compound	symmetry	measured	functional	remark	result
Ag3Ba2Se2Te2	#139	-	DFT-r2SCAN	-	computed energy band gap 0.0 eV
FeCo6Ge (iron cobalt germanide)	#187	-	HISS	doubtful: the run may have ended in a false, metastable or unconverged electronic or spin state	density of electronic states g(E) within roughly 0.2 eV on either side of the Fermi level 0.125 states/eV per atom; spin polarization near EF 34.26 %; maximum spin magnetic moment on a single atom 3.271 μ_B
zinc-blende MgSe	F-43m	band gap = 4.05 eV (zinc blende, 300 K)	HISS+SOC	-	computed minimum direct band gap 3.931 eV; hole eff. mass (directional harmonic avg.) 0.534 m_e
KHBr2	#140	-	DFT-PBEsol	-	bulk elastic modulus 13 GPa